DFT results

At the PET-OMAD-S (machine-learned potential) level, NbO (Pm-3m) (+1.5% uniaxial strain along [111], other dimensions held) shows an energy relative to the unstrained cell of 2.862 meV/atom and a uniaxial stress, positive in tension of 5.002 GPa.
According to sX-LDA, Na2CN2 (C2/m) has a calculated band gap of 4.0 eV.
According to PBEsol, Co4Rh5Zn (P4/mmm) (+2% uniaxial strain along [100], other dimensions held) has a mean distance to the nearest neighbour of 2.555 Å, a shortest distance from Co to its first shell of neighbours of 2.529 Å and a longest distance from Co to its first shell of neighbours of 2.686 Å.
At the HSE06 level, NaAgTlPO4 (I-4) (lattice fixed to that of KNaTlPO4) shows a mean distance to the nearest neighbour of 1.965 Å and a mean distance from the Ag site to its 4 nearest neighbours of 2.463 Å.
According to GW (G0W0 from r²SCAN), In2SSe2 (R3m) (lattice fixed to that of Sb2SSe2) has a calculated band gap of 1.1 eV.
According to PBEsol, LaCu3O4 (Pm-3n) has a density of states within about 0.4 eV of the Fermi level of 0.401 states/eV per atom.
According to HSE06, Pd4InSn2Sb (Pmm2) has a density of states within about 0.2 eV of the Fermi level of 0.288 states/eV per atom, a shear modulus (Hill average) of 29.38 GPa, a Young's modulus (Hill average) of 81.16 GPa, a Poisson's ratio (Hill average) of 0.381, a longitudinal speed of sound in a polycrystal of 3.932 km/s and a transverse speed of sound in a polycrystal of 1.722 km/s.
According to MS0, Ca4H6BrCl (C2/m) has a hole mass (harmonic mean over directions) of 0.309 m_e.
At the HSE06+BSE level, Bi2VAsO8 (I-4) shows a binding energy of the lowest direct exciton of 0.540 eV, an energy of the lowest bright exciton of 3.200 eV, an onset of strong absorption (10 per μm) of 3.061 eV, a reflectance at 589 nm of 19.15 % and a refractive index at 589 nm of 2.556.
According to GAM, Bi2WO6 (Aea2) (under biaxial strain of -1.5% in the (001) plane) has a hole mass (harmonic mean over directions) of 4.417 m_e.
At the PBEsol+D3(BJ)-ATM+SOC level, Sb2InSn (P4/mmm) (under biaxial strain of -1% in the (001) plane) (remark: doubtful: the k-mesh, or the interpolation on it, may be too coarse) shows a density of states within about 0.2 eV of the Fermi level of 0.477 states/eV per atom and a mean Fermi velocity of 8.780 10⁵ m/s.
According to vdW-DF2, Pt2Mg3 (P-3m1) has a volume of 20 Å³ per atom.
According to PBEsol, TiZnCd2 (P4/mmm) has a volume of 17 Å³ per atom.
At the PBEsol level, PdNiSi (P4/nmm) shows a volume of 12 Å³ per atom.
At the rMS-RPBEl level, Ta2Mn2Cr3Ru (Pmmm) (remark: doubtful) shows a magnetic moment of 0.3 μB per atom.
At the PBEsol level, VMoPt4 (Pmmm) shows a formation energy of -0.5 eV per atom.
At the r2SCAN level, CrNi5C2N2 (Cm) shows a shortest distance from N to its first shell of neighbours of 1.899 Å and a longest distance from N to its first shell of neighbours of 2.067 Å.
At the TPSS level, SrPbHf2O6 (Pmma) (ordered Pmma structure with 33% unlike-atom pairs) (remark: doubtful: it includes the strain energy of another functional's geometry) shows a formation energy of -3.0 eV per atom.
At the r2SCAN level, LaAg5Se4 (C2/m) (under biaxial strain of -1.6% in the (100) plane) shows an energy relative to the unstrained cell of 2.217 meV/atom and a mean in-plane stress, positive in tension of -0.868 GPa.
According to SevenNet-l3i5 (machine-learned potential), Ti2N2S (Cmc21) (+1% [001] uniaxial strain) has a volume of 18 Å³ per atom.
According to MACE-MPA-0 (machine-learned potential), Rb2NaTa3O9 (P-3m1) (lattice fixed to that of K2NaTa3O9) has a bulk modulus of 197 GPa.
According to r2SCAN, La2Ni3ZnSb4 (P-4m2) (-0.5% [110] uniaxial strain) (remark: doubtful: the average over energy may be far from the value at the Fermi level itself, and can even change the other way) has a density of states within about 0.2 eV of the Fermi level of 0.366 states/eV per atom.
At the HSE06 level, NbRe2Se2Te4 (P3m1) shows a magnetic moment of 0.3 μB per atom.
According to SevenNet-0 (machine-learned potential), PdNi6Cu3Sn2 (P-3m1) (remark: without LO-TO splitting) has a highest zone-center phonon of 216 cm⁻¹.
At the HISS level, Zr6Ge2N (P-31m) (-1% biaxial strain in the (11-20) plane) shows a volume of 20 Å³ per atom.
According to r2SCAN, SnPdTe3Se (P3m1) (under biaxial strain of +0.75% in the (0001) plane) has a lattice constant a of 4.113 Å, a lattice constant c of 11.11 Å, a density of 7.010 g/cm³, a mean distance to the nearest neighbour of 2.813 Å, a shortest distance from Te to its first shell of neighbours of 2.700 Å and a longest distance from Te to its first shell of neighbours of 3.507 Å.
Measurements on unstrained HfSiO4 (hafnon, zircon type, I41/amd) find a density of 7 g/cm³. At the r2SCAN level, HfSiO4 (F-43m) (-1.2% uniaxial strain along [110]) shows a density of 3.271 g/cm³, a mean distance to the nearest neighbour of 1.669 Å, a shortest distance from Hf to its first shell of neighbours of 1.926 Å, a longest distance from Hf to its first shell of neighbours of 1.933 Å and a mean transverse strain of 0.475 %.
According to HSE06, Rb2TeO2F4 (I4/m) (-2.25% uniaxial strain along [100]) has a density of 3.775 g/cm³, a mean distance to the nearest neighbour of 2.122 Å and a mean transverse strain of 0.700 %.
At the SevenNet-0 (machine-learned potential) level, NbMn2Fe (P4/mmm) shows a formation energy of 0.0 eV per atom.
According to MS1, ZrPt2In (P42/mmc) (remark: doubtful: it includes the strain energy of another functional's geometry) has a formation energy of -0.8 eV per atom.
At the PET-OMAD-S+D3(BJ) (machine-learned potential) level, SnPtSSe3 (Cm) (remark: doubtful: it relaxed to a cell whose proportions differ from the given one's by over 8%) shows a shear modulus (Hill average) of 29.78 GPa, a Young's modulus (Hill average) of 76.56 GPa and a Poisson's ratio (Hill average) of 0.286.
According to HSE06, Pb4SO3 (P-43m) (lattice fixed to that of Ba4SO3) has a calculated band gap of 0.8 eV.